First-principles data

| compound | space group | method | result |
|---|---|---|---|
| Ba4CoI2O12 | R-3m | DFT-r2SCAN | θCW -116 K |
| InAgLiF6 | P4_2nm, no. 102 | r²SCAN shifted to the HSE06 gap | calculated energy difference ΔE (absorption onset minus band gap) 0.04 eV; direct absorption onset at α = 10 μm⁻¹ 3.22 eV; α_dir(589 nm) 0.00 per μm; photovoltaic efficiency limit of a 0.5 μm film from direct optical transitions 3.5 % |
| Co3Mn | Immm, no. 71 | DFT-r2SCAN | Re εr at 633 nm wavelength 0.23; imaginary permittivity ε″ at 633 nm 22 |
| Y2RuZn16 | R3m | DFT-r2SCAN | Re εr at 633 nm wavelength -7.3; imaginary permittivity ε″ at 633 nm 22 |